Computed values

chromium iron carbide (Cr$_{2}$Fe$_{2}$C) (space group P4/mmm), +2% axial strain along [001] at fixed cross-section; rev-vdW-DF2 (remark: doubtful: the average over energy may be far from the value at the Fermi level itself, and can even change the other way); density of electronic states g(E) within roughly 0.2 eV on either side of the Fermi level 0.921 states/eV per atom
rock-salt vanadium mononitride (space group Fm$\bar{3}$m); PBE; density of electronic states g(E) within roughly 0.2 eV on either side of the Fermi level 0.861 states/eV per atom; average v$_{F}$ 4.369 10⁵ m/s
CoAuSn4 (space group C2/m); LDA (VWN); density of electronic states g(E) within roughly 0.2 eV on either side of the Fermi level 0.644 states/eV per atom; spin polarization near the Fermi level -6.98 %; highest spin magnetic moment among all atomic sites 0.435 Bohr magnetons
AuVO2 (space group R-3m); PBE+U; density of electronic states g(E) within roughly 0.2 eV on either side of the Fermi level 0.423 states/eV per atom; average v$_{F}$ 3.579 10⁵ m/s; spin polarization near the Fermi level 88.44 %; highest spin magnetic moment among all atomic sites 1.102 Bohr magnetons
α-Sn (space group Fd-3m); PBEsol+D3(BJ) (remark: doubtful); density of electronic states g(E) within roughly 0.2 eV on either side of the Fermi level 0.066 states/eV per atom
barium calcium silicide (BaCaSi$_{4}$) (space group P2/m); PBE; density of electronic states g(E) within roughly 0.2 eV on either side of the Fermi level 0.195 states/eV per atom
calcium zirconium manganese silicide (CaZrMn$_{4}$Si$_{4}$) (space group C2/m); r²SCAN; density of electronic states g(E) within roughly 0.2 eV on either side of the Fermi level 0.495 states/eV per atom; spin polarization near the Fermi level -22.49 %; highest spin magnetic moment among all atomic sites 2.451 Bohr magnetons
In$_{2}$SeTe (space group P4/mmm), 6 GPa; TPSS (remark: doubtful: the k-mesh, or the interpolation on it, may be too coarse); density of electronic states g(E) within roughly 0.2 eV on either side of the Fermi level 0.493 states/eV per atom; average v$_{F}$ 7.018 10⁵ m/s
Al-Ag-Cu compound AlAgCu$_{2}$ (space group P2/m); PBE; density of electronic states g(E) within roughly 0.2 eV on either side of the Fermi level 0.301 states/eV per atom; average v$_{F}$ 9.242 10⁵ m/s
hcp magnesium metal (space group P6$_{3}$/mmc), +2.25% [11$\bar{2}$0] uniaxial strain; PBEsol; density of electronic states g(E) within roughly 0.2 eV on either side of the Fermi level 0.418 states/eV per atom; uniaxial stress (tension positive) 0.000 GPa
GeNi$_{2}$Si (space group Pmc2$_{1}$); PBE; density of electronic states g(E) within roughly 0.2 eV on either side of the Fermi level 0.279 states/eV per atom
hafnium vanadium oxide (HfVO$_{4}$) (space group Cmmm); PW91; density of electronic states g(E) within roughly 0.2 eV on either side of the Fermi level 0.500 states/eV per atom; spin polarization near the Fermi level 99.99 %; highest spin magnetic moment among all atomic sites 0.909 Bohr magnetons